Simulation summary

| Formula | Space group | Case | Functional | Remark | Result |
|---|---|---|---|---|---|
| MnO6SrTe | P312 | neutral point defect Mn(i), 27-atom cell | r²SCAN+rVV10 | - | total spin moment per cell 16 Bohr magnetons; maximum spin magnetic moment on a single atom 4.071 Bohr magnetons |
| Ba3W2O9 | R-3c | Ga substituting for W, 1 in 4 | LDA | - | total spin moment per cell 3 Bohr magnetons; maximum spin magnetic moment on a single atom 0.478 Bohr magnetons |
| MnTe4Ti | P-3m1 | neutral point defect Ti(Te) (next to 3 Mn), 24-atom cell | HSE06 | doubtful | total spin moment per cell 12.45 Bohr magnetons; maximum spin magnetic moment on a single atom 3.937 Bohr magnetons |
| Ga2In2S3Te | Pm | point defect Pb(In) (6-fold site), 1 in 8 | PBEsol+D3(BJ) | - | total spin moment per cell 0.996 Bohr magnetons; maximum spin magnetic moment on a single atom 0.230 Bohr magnetons |
| ScAlO3 perovskite | Pnma | Br substituting for O (site 1 of 2), 1 in 24 | PBEsol | - | total spin moment per cell 1 Bohr magnetons |
| chalcopyrite silver aluminum telluride | - | point defect Fe(Al), 1 in 8 | r²SCAN | - | total spin moment per cell 5 Bohr magnetons; maximum spin magnetic moment on a single atom 3.638 Bohr magnetons |
| BaNi4O8 | R-3m | point defect Mn(Ni) (site 1 of 2), 1 in 8 | HSE06 | - | total spin moment per cell 7 Bohr magnetons |
| lithium manganese(III) oxide (LiMnO2) | Fddd | point defect Ag(Li), 1 in 8 | r²SCAN | - | total spin moment per cell 0.000 Bohr magnetons; maximum spin magnetic moment on a single atom 3.419 Bohr magnetons |
| Bi2IrMg6 | P31m | point defect Mn(Ir), 1 in 6 | PBEsol | doubtful | total spin moment per cell 2.474 Bohr magnetons |
| Al2CdO6Sn | R3 | point defect Na(Cd), 1 in 7 | r²SCAN | doubtful: the moment doesn't fit the electron count, so bands are partly filled on this k-mesh | total spin moment per cell 0.503 Bohr magnetons; maximum spin magnetic moment on a single atom 0.023 Bohr magnetons |
| Al2GaN5Sc2 | Imm2 | neutral point defect Va(Ga), 50-atom cell | r²SCAN | - | total spin moment per cell 3 Bohr magnetons; maximum spin magnetic moment on a single atom 0.642 Bohr magnetons |
| Br6Ca2Mn | - | point defect Se(Br) (next to 2 Ca and 1 Mn) in a sheet, 1 in 18 | HLE17 | doubtful | total spin moment per cell 6 Bohr magnetons; maximum spin magnetic moment on a single atom 4.609 Bohr magnetons |
| ordered InP0.5Sb0.5 | Pm | neutral point defect Va(P) (site 2 of 3), 24-atom cell | r²SCAN | doubtful | total spin moment per cell 0.333 Bohr magnetons; maximum spin magnetic moment on a single atom 0.030 Bohr magnetons |
| Ag2Au9Mn | P4/mmm | neutral point defect O(i), 24-atom cell | HSE06 | not the ground state | total spin moment per cell 9.444 Bohr magnetons; maximum spin magnetic moment on a single atom 4.439 Bohr magnetons |
| Cd2HgSe3 | R3 | neutral point defect Va(Cd) (site 2 of 2), 24-atom cell | PBEsol | doubtful: the moment doesn't fit the electron count, so bands are partly filled on this k-mesh | total spin moment per cell 1.161 Bohr magnetons; maximum spin magnetic moment on a single atom 0.148 Bohr magnetons |
| InK2NaP2 | C2/c | point defect S(P), 1 in 8 | r²SCAN | doubtful | total spin moment per cell 0.436 Bohr magnetons; maximum spin magnetic moment on a single atom 0.077 Bohr magnetons |
| Ga4Al3N7 | R3m | C substituting for N (site 7 of 7), 14.3% C | mBEEF | doubtful | total spin moment per cell 0.240 Bohr magnetons; maximum spin magnetic moment on a single atom 0.116 Bohr magnetons |
| americium oxychloride (AmOCl) | P4/nmm | neutral point defect Li(i), 24-atom cell | HSE06 | - | total spin moment per cell 49 Bohr magnetons; maximum spin magnetic moment on a single atom 5.456 Bohr magnetons |
| SiO2 | Ibam | Cd substituting for Si (site 2 of 2), 16.7% Cd | PBEsol | - | total spin moment per cell 2 Bohr magnetons; maximum spin magnetic moment on a single atom 0.328 Bohr magnetons |
| CaGeO3 wollastonite | P-1 | Cu substituting for Ge (site 2 of 3), 1 in 6 | r²SCAN+rVV10 | - | total spin moment per cell 3 Bohr magnetons; maximum spin magnetic moment on a single atom 1.087 Bohr magnetons |
| H6LiNaSi | P312 | neutral point defect Li(Si), 72-atom cell | MS0 | doubtful | total spin moment per cell 0.296 Bohr magnetons; maximum spin magnetic moment on a single atom 0.010 Bohr magnetons |
| As2Ga3N | Pmm2 | neutral point defect Va(As) (site 1 of 3), 24-atom cell | HSE06 | doubtful | total spin moment per cell 0.000 Bohr magnetons; maximum spin magnetic moment on a single atom 0.000 Bohr magnetons |
| BrO4Rb | Pnma | neutral point defect H(i), 48-atom cell | rev-vdW-DF2 | - | total spin moment per cell 1 Bohr magnetons; maximum spin magnetic moment on a single atom 0.466 Bohr magnetons |
| Tl3BO3 | P63/m | Zn substituting for B, 1 in 4 | r²SCAN | doubtful: the moment doesn't fit the electron count, so bands are partly filled on this k-mesh | total spin moment per cell 0.555 Bohr magnetons; maximum spin magnetic moment on a single atom 0.038 Bohr magnetons |
| kesterite copper zinc germanium sulfide | - | point defect Se(Cu) (site 2 of 2), 1 in 8 | r²SCAN | - | total spin moment per cell 1 Bohr magnetons; maximum spin magnetic moment on a single atom 0.241 Bohr magnetons |
| Hf2S3Se5Sn2 | P3m1 | point defect Bi(Se) (site 3 of 5), 1 in 15 | rVV10 | doubtful: the moment doesn't fit the electron count, so bands are partly filled on this k-mesh | total spin moment per cell 0.750 Bohr magnetons; maximum spin magnetic moment on a single atom 0.202 Bohr magnetons |
| Al3BaMn | Pm-3m | neutral point defect Va(Al), 40-atom cell | LDA | doubtful | total spin moment per cell 0.886 Bohr magnetons; maximum spin magnetic moment on a single atom 0.467 Bohr magnetons |
| Ca2PtO4 | Pbam | F substituting for O (next to 2 Pt), 1 in 16 | r²SCAN | - | total spin moment per cell 1 Bohr magnetons; maximum spin magnetic moment on a single atom 0.488 Bohr magnetons |
| Cd2Hg3ZnS6 | P3m1 | As substituting for S (site 5 of 6), 1 in 24 | r²SCAN+D4 | doubtful: the moment doesn't fit the electron count, so bands are partly filled on this k-mesh | total spin moment per cell 0.746 Bohr magnetons; maximum spin magnetic moment on a single atom 0.234 Bohr magnetons |
| CuIn5S4Se4 | P-42m | neutral point defect Se(In) (next to 4 Se), 28-atom cell | HSE06 | doubtful | total spin moment per cell 0.000 Bohr magnetons; maximum spin magnetic moment on a single atom 0.000 Bohr magnetons |
| skutterudite As12Fe4Pr | - | neutral point defect Va(As), 34-atom cell | vdW-DF2 | doubtful | total spin moment per cell 4.359 Bohr magnetons; maximum spin magnetic moment on a single atom 2.033 Bohr magnetons |
| tetragonal strontium titanate | - | point defect Bi(Ti), 1 in 8 | ωB97X | doubtful | total spin moment per cell 0.500 Bohr magnetons; maximum spin magnetic moment on a single atom 0.136 Bohr magnetons |